1. MnVO3 (P-1), at 300 K: r²SCAN+U lattice thermal conductivity within one 100 nm grain (a) 5.8 W/(m K), lattice thermal conductivity within one 100 nm grain (b) 5.7 W/(m K), lattice thermal conductivity within one 100 nm grain (c) 5.0 W/(m K)
2. monoclinic GdMoN3 (C2/c, #15), evaluated at temperature T = 300 K: r²SCAN lattice thermal conductivity within one 100 nm grain (a) 3.0 W/(m K), lattice thermal conductivity within one 100 nm grain (b) 2.3 W/(m K), lattice thermal conductivity within one 100 nm grain (c) 4.7 W/(m K)
3. orthorhombic Tb2TiO5 (Pnma, #62), evaluated at temperature T = 600 K: r²SCAN lattice thermal conductivity within one 100 nm grain (a) 2.1 W/(m K), lattice thermal conductivity within one 100 nm grain (b) 4.0 W/(m K), lattice thermal conductivity within one 100 nm grain (c) 2.4 W/(m K)
4. trigonal BaSb2O6 (P-31m, #162), evaluated at temperature T = 300 K: r²SCAN lattice thermal conductivity within one 100 nm grain (a) 7.8 W/(m K), lattice thermal conductivity within one 100 nm grain (b) 7.8 W/(m K), lattice thermal conductivity within one 100 nm grain (c) 2.6 W/(m K)
5. tetragonal Na3AuO2 (P42/mnm, #136), evaluated at temperature T = 300 K: r²SCAN lattice thermal conductivity within one 100 nm grain (a) 2.0 W/(m K), lattice thermal conductivity within one 100 nm grain (b) 2.0 W/(m K), lattice thermal conductivity within one 100 nm grain (c) 2.6 W/(m K)
6. orthorhombic ZnFeF4 (Cmmm, #65), evaluated at temperature T = 300 K: r²SCAN+U lattice thermal conductivity within one 100 nm grain (a) 4.9 W/(m K), lattice thermal conductivity within one 100 nm grain (b) 5.0 W/(m K), lattice thermal conductivity within one 100 nm grain (c) 7.1 W/(m K)
7. orthorhombic GaRhSe3 (Pnma, #62), evaluated at temperature T = 300 K: r²SCAN+rVV10 lattice thermal conductivity within one 100 nm grain (a) 2.1 W/(m K), lattice thermal conductivity within one 100 nm grain (b) 12 W/(m K), lattice thermal conductivity within one 100 nm grain (c) 2.4 W/(m K)
8. orthorhombic Ba2LaAlS5 (Cmc21, #36), evaluated at temperature T = 300 K: r²SCAN+rVV10 lattice thermal conductivity within one 100 nm grain (a) 2.9 W/(m K), lattice thermal conductivity within one 100 nm grain (b) 0.78 W/(m K), lattice thermal conductivity within one 100 nm grain (c) 1.2 W/(m K)
9. rhombohedral ScRhF6 (R-3, #148), evaluated at temperature T = 300 K: r²SCAN lattice thermal conductivity within one 100 nm grain (a) 5.7 W/(m K), lattice thermal conductivity within one 100 nm grain (b) 5.7 W/(m K), lattice thermal conductivity within one 100 nm grain (c) 7.8 W/(m K)
10. rhombohedral YBiTe3 (R3m, #160), evaluated at temperature T = 300 K: r²SCAN+rVV10 lattice thermal conductivity within one 100 nm grain (a) 2.0 W/(m K), lattice thermal conductivity within one 100 nm grain (b) 2.0 W/(m K), lattice thermal conductivity within one 100 nm grain (c) 0.45 W/(m K)
11. orthorhombic Ca5Zr3F22 (P21212, #18), evaluated at temperature T = 300 K: r²SCAN lattice thermal conductivity within one 100 nm grain (a) 1.5 W/(m K), lattice thermal conductivity within one 100 nm grain (b) 1.4 W/(m K), lattice thermal conductivity within one 100 nm grain (c) 1.1 W/(m K)
12. HgCd2Te2Se (Cmc21), at 300 K: r²SCAN+rVV10 lattice thermal conductivity within one 100 nm grain (a) 0.58 W/(m K), lattice thermal conductivity within one 100 nm grain (b) 0.51 W/(m K), lattice thermal conductivity within one 100 nm grain (c) 0.59 W/(m K)
13. Sr6InCr(BO3)6 (R-3), at 300 K: r²SCAN+U lattice thermal conductivity within one 100 nm grain (a) 2.0 W/(m K), lattice thermal conductivity within one 100 nm grain (b) 2.0 W/(m K), lattice thermal conductivity within one 100 nm grain (c) 2.3 W/(m K)
14. monoclinic BaCr(PO4)2 (C2/m, #12), evaluated at temperature T = 300 K: r²SCAN+U lattice thermal conductivity within one 100 nm grain (a) 2.4 W/(m K), lattice thermal conductivity within one 100 nm grain (b) 4.0 W/(m K), lattice thermal conductivity within one 100 nm grain (c) 1.5 W/(m K)
15. rhombohedral Ni3PdO6 (R3, #146), evaluated at temperature T = 600 K: r²SCAN+U lattice thermal conductivity within one 100 nm grain (a) 6.3 W/(m K), lattice thermal conductivity within one 100 nm grain (b) 6.3 W/(m K), lattice thermal conductivity within one 100 nm grain (c) 5.5 W/(m K)
16. orthorhombic Cu3TaSe2S2 (Cmm2, #35), evaluated at temperature T = 300 K: r²SCAN lattice thermal conductivity within one 100 nm grain (a) 3.0 W/(m K), lattice thermal conductivity within one 100 nm grain (b) 2.9 W/(m K), lattice thermal conductivity within one 100 nm grain (c) 2.8 W/(m K)